DFT results

Pb incorporated on the In sublattice (Pb_In) in trigonal Ni3AuInBi [No. 156] (substituted fraction x = 1/6) was studied in r2SCAN meta-GGA, where its a-axis lattice constant equals 4.459 Å, its lattice constant c equals 5.470 Å, its doped-site bond distance d_avg, averaged over the 11 nearest neighbours equals 2.833 Å and its ΔV/V (per-atom volumes) equals 0.834 %. orthorhombic Ti2VSi2Ge [No. 65] was studied in DFT (PBEsol), where its lowest zone-centre optic mode frequency (negative when imaginary) equals 59.05 1/cm. The neutral Hf vacancy (V_Hf) in trigonal HfTiSnS6 [No. 156] (relative to the pure elements, supercell of 36 atoms) was studied in OFR2 (remark: doubtful: it includes the strain energy of another functional's geometry), where its formation energy equals 9.31 eV. Sr4Ti2MoRuO12 [I4/mmm] was studied in r2SCAN meta-GGA, where its crystallographic density Dx equals 5.726 g cm⁻³, its average nearest-neighbor distance ⟨dNN⟩ equals 2.096 Å, its a-axis lattice constant equals 7.886 Å, its lattice constant c equals 7.790 Å, its mean interatomic distance between ruthenium and its 6 nearest neighbouring atoms equals 2.019 Å and its mean interatomic distance between molybdenum and its 6 nearest neighbouring atoms equals 1.930 Å. Hf incorporated on the Zr sublattice (Hf_Zr) in orthorhombic Cs2ZrSe3 [No. 63] (substituted fraction x = 1/4) was studied in r2SCAN+D3(BJ), where its calculated maximum gap around the Fermi energy equals 1.741 eV and its calculated HOMO-LUMO gap equals 1.741 eV. tetragonal In3Ga2Te3Se2 [No. 139] was studied in DFT (PBEsol), where its a-axis lattice constant equals 4.165 Å, its lattice constant c equals 29.38 Å, its crystallographic density Dx equals 6.675 g cm⁻³, its average nearest-neighbor distance ⟨dNN⟩ equals 2.867 Å and its shortest interatomic distance equals 2.776 Å. The neutral Ti vacancy (V_Ti) in tetragonal Mg2TiGa [No. 123] (relative to the pure elements, supercell of 32 atoms) was studied in r2SCAN+rVV10, where its formation energy equals 1.25 eV. Ge incorporated on the Nb sublattice (Ge_Nb) in 2H-NbS2 [No. 194] (substituted fraction x = 1/8) was studied in r2SCAN+D3(BJ) (remark: doubtful: the cells may differ in a second way, such as a distortion that only some of them made, so their differences needn't come from the stated change), where its electronic DOS in a window of about ±0.4 eV centered on the Fermi energy equals 0.559 states/eV per atom. cubic MnRhTe (110) [No. 216] (6.4 Å slab) was studied in HSE06 hybrid DFT, where its electron work function equals 4.41 eV. Within HSE06 hybrid DFT, a neutral O interstitial (O_i) in monoclinic Ti7CuAl6 [No. 10] (28-atom simulation cell) is found to have an electronic DOS in a window of about ±0.4 eV centered on the Fermi energy of 0.582 states/eV per atom. Within r2SCAN+D3(BJ)-ATM, orthorhombic SrPtAuAl5 [No. 44] is found to have an electronic DOS in a window of about ±0.2 eV centered on the Fermi energy of 0.240 states/eV per atom. Within PET-OMAD-S+D3(BJ) (machine-learned potential), orthorhombic MgCaO2 [No. 59] is found to have a volume per atom of 11.2 Å³ per atom.